DFT results

Formula; Space group; Method; Remark; Result
AlAu2Ca; P6_3/mmc; HISS+SOC; -; calculated electronic band gap 0.00 eV
Cu3Au-type SnPt3; -; r²SCAN; without LO-TO splitting; highest Γ-point phonon frequency 171 1/cm